Calculated properties

r²SCAN gives NaIF2 (space group P63/mmc) a theoretical Eg (direct) of 0.891 eV.
LDA predicts that CaLa2TiO6 (space group R-3) has a theoretical Eg (direct) of 3.316 eV.
HSE06 gives Sr2SeTe (space group R-3m) a theoretical Eg (direct) of 3.247 eV.
HSE06 predicts that MgCd2S3 (space group Immm) (under +3% shear between [010] and [001]) has a theoretical Eg (direct) of 1.701 eV.
evGW0@PBEsol predicts that Hf2ZrGeO8 (space group C222) has a theoretical Eg (direct) of 6.045 eV.
HSE06 gives Sr2Zn2OSe2F2 (space group I4/mmm) a theoretical Eg (direct) of 3.443 eV.
r²SCAN predicts that La2Br4ICl (space group Amm2) (at 2 GPa) has a theoretical Eg (direct) of 2.750 eV.
HSEsol gives CsK2ScP2O8 (space group P-3m1) a theoretical Eg (direct) of 6.389 eV.